According to r²SCAN+rVV10//rev-vdW-DF2, transfer of a (CH3)3CN ligand from adsorbed Mo((CH3)3CN)2(N(CH3)2)2 to the Mo(110) surface, giving Mo((CH3)3CN)(N(CH3)2)2* + (CH3)3CN*, with 14.3 Zn atoms per nm² already adsorbed (supercell area of 1.75 nm²) (remark: the same calculation in rev-vdW-DF2 missed its lab check on clean surfaces' barriers) has an activation energy (Ea) relative to the adsorbed reactant state of 1.76 eV and an Ea,app (from the gas-phase reactant) of 0.03 eV.